First-principles data

Formula; Case; Method; Remark; Energy of the final state relative to the neutral site alone and HF in the gas [eV]
a regular Hf-O bond near the interface of orthorhombic Hf0.5Zr0.5O2(100) on amorphous SiO2; 0.2 Å into the orthorhombic Hf0.5Zr0.5O2 from interface 1, total charge 0, reaction: among the atoms of Hf-O + HF, a step that breaks Zr-O, Hf-O, Hf-O, Hf-O, Si-O and F-H and forms Zr-O, Hf-O, Hf-O, Si-F and O-H; RPBE; "one path at one site in one model; an end point may not be fully relaxed; the path dips below its end; not checked against measurements"; -0.42